Crystal & Space group & Case & Theory & Remark & Result \\
\hline
MgCd3SeTe3 & P3m1, No. 156 & +0.75% uniaxial strain along [11-20] & rMS-RPBEl & - & mean atomic volume 34.1 Å³/atom \\
Au2AgZn & P4/mmm & - & HSE06 & without LO-TO splitting & highest phonon wavenumber at q = 0 (without LO–TO splitting) 167 cm⁻¹ \\
Sb2OSe2 & Cmc21 & - & r2SCAN & - & effective mass of electrons 0.25 m0 \\
Cu2ZnSiSSe3 & Cm, No. 8 & +1.6% biaxial strain in the (001) plane, other dimensions held & HSE06 & - & avg. NN distance r_NN 2.294 Å; minimum distance from Se to its nearest neighbors 2.308 Å; maximum distance from Se to its first-shell neighbors 2.536 Å \\
ZrAuLi2 & Pmm2 & - & HSE06 & doubtful: it includes the strain energy of another functional's geometry & ΔE_f -0.16 eV per atom \\
InGa4As5 & I-4m2, No. 119 & - & PBEsol & - & c44 48.49 GPa; Poisson's ratio from the Hill-averaged bulk and shear moduli 0.255; estimated Vickers hardness (empirical correlation) 5.809 GPa; longitudinal acoustic velocity (polycrystalline average) 4.665 km s⁻¹; v_t (polycrystal) 2.674 km s⁻¹; Debye temperature from elastic constants 307.8 K \\
CsK2As & Fm-3m, No. 225 & on the lattice of CsK2Sb & HSE06 & - & calculated band gap E_g 0.96 eV \\
Sn9Si & R3m, No. 160 & +2% biaxial strain in the (0001) plane & LDA & - & mean atomic volume 33.6 Å³/atom \\
NaBiSSe & R3m, No. 160 & - & PBEsol & - & calculated E_g^dir 1.416 eV \\
rock-salt SnSe & Fm-3m & -1.2% uniaxial strain along [110] & r2SCAN & - & strain energy 0.776 meV/atom; uniaxial stress (tension positive) -0.742 GPa \\
Ga2AlP3 & P3m1, No. 156 & - & MACE-MPA-0 (machine-learned potential) & - & mean atomic volume 21.0 Å³/atom \\
half-Heusler NbRuSb & - & -1.2% biaxial strain in the (001) plane & r2SCAN & - & strain energy 5.432 meV/atom; direction-averaged in-plane stress σ_ip (positive for tension) -3.573 GPa \\
Ga4N3Sb & Pm & - & PET-OMat-S (machine-learned potential) & - & lowest zone-center optical phonon frequency (negative if imaginary) 62.11 cm⁻¹ \\
Ti2Ru3P2 & R3m, No. 160 & - & PBEsol & - & effective mass of electrons 0.72 m0 \\
Y6InSnC2 & Fm-3m, No. 225 & on the lattice of Y6SnGeC2 & MACE-MPA-0 (machine-learned potential) & - & lowest zone-center optical phonon frequency (negative if imaginary) 44.94 cm⁻¹ \\
CaMgSn2O6 & Imm2, No. 44 & - & r2SCAN & - & mean bond length at the Mg site for 5-fold coordination 2.142 Å \\
AlB4N5 & R3m, No. 160 & at 20 GPa & GFN1-xTB (tight binding) & - & calculated E_g^dir 1.255 eV \\
SrAs2SeS3 & P1, No. 1 & - & evGW0@r2SCAN & - & calculated band gap E_g 2.61 eV \\
Al4NP3 & R3m, No. 160 & - & r2SCAN & - & volumetric mass density 2.499 g/cm3; avg. NN distance r_NN 2.187 Å; cell length a 3.686 Å; lattice constant c 36.39 Å; first-shell ⟨d⟩ at the Al site 2.257 Å \\
Si2S3 & R-3m & - & HSE06 & - & calculated band gap E_g 0.00 eV \\
Hf4PtPd & P4/mmm, No. 123 & - & LDA & - & mean atomic volume 18.3 Å³/atom \\
Ag2InGaSSe3 & P1 & - & optPBE-vdW & - & ΔE_f -0.45 eV per atom \\
BaSrSn & F-43m, No. 216 & - & r2SCAN & - & ΔE_f -0.73 eV per atom \\
LiH & R3m, No. 160 & -4.5% biaxial strain in the (0001) plane, other dimensions held & HSE06 & - & calculated E_g^dir 4.293 eV; strain energy 12.83 meV/atom; direction-averaged in-plane stress σ_ip (positive for tension) -6.170 GPa \\